Computed values

According to r²SCAN, MgYGe (space group I4/mmm) has a ρ_calc of 4.63 g cm⁻³, an energy relative to the most stable decomposition products of -21 meV/atom, an E_coh of 3.99 eV/atom and a DOS at E_F of 0.34 per eV per atom.
According to r²SCAN+rVV10, Al9Sb7Te3 (space group Imm2) has a ρ_calc of 4.15 g cm⁻³, an energy relative to the most stable decomposition products of 28 meV/atom and an E_coh of 3.48 eV/atom.
According to r²SCAN, Hf4Sc2C7 (space group I4/mmm) has a ρ_calc of 9.38 g cm⁻³, an energy relative to the most stable decomposition products of 16 meV/atom, an E_coh of 7.53 eV/atom and a DOS at E_F of 0.21 per eV per atom.
According to vdW-DF-cx, RhCa3 (space group C2/m) has a ρ_calc of 2.85 g cm⁻³ and a DOS at E_F of 0.64 per eV per atom.
At the r²SCAN level, YZnGa2 (space group Cmcm) shows a ρ_calc of 6.42 g cm⁻³, an energy relative to the most stable decomposition products of 26 meV/atom, an E_coh of 3.41 eV/atom and a DOS at E_F of 0.28 per eV per atom.
According to r²SCAN, AlInAg2Se4 (space group I-4) has a ρ_calc of 5.32 g cm⁻³ and an E_coh of 3.37 eV/atom.
According to vdW-DF-cx, W2Os2N (space group R-3m) has a ρ_calc of 19.83 g cm⁻³, an energy relative to the most stable decomposition products of 59 meV/atom and a DOS at E_F of 0.59 per eV per atom.
At the r²SCAN level, Ga2Mg3SiO8 (space group P4332) shows a ρ_calc of 4.51 g cm⁻³, an energy relative to the most stable decomposition products of 56 meV/atom and an E_coh of 5.41 eV/atom.
At the r²SCAN level, Y6C2O2N (space group C2/m) shows a ρ_calc of 5.44 g cm⁻³, an energy relative to the most stable decomposition products of 15 meV/atom, an E_coh of 6.36 eV/atom and a DOS at E_F of 0.21 per eV per atom.
According to r²SCAN+D4, Hg2RaPo3 (space group Cmcm) has a ρ_calc of 9.59 g cm⁻³, an energy relative to the most stable decomposition products of 49 meV/atom and a DOS at E_F of 0.10 per eV per atom.
According to r²SCAN, Ti5ON4 (space group R-3m) has a ρ_calc of 5.41 g cm⁻³, an energy relative to the most stable decomposition products of 29 meV/atom, an E_coh of 6.63 eV/atom and a DOS at E_F of 0.48 per eV per atom.
According to r²SCAN, Al3B (space group R-3m) has a ρ_calc of 2.83 g cm⁻³, an energy relative to the most stable decomposition products of 43 meV/atom, an E_coh of 4.22 eV/atom and a DOS at E_F of 0.24 per eV per atom.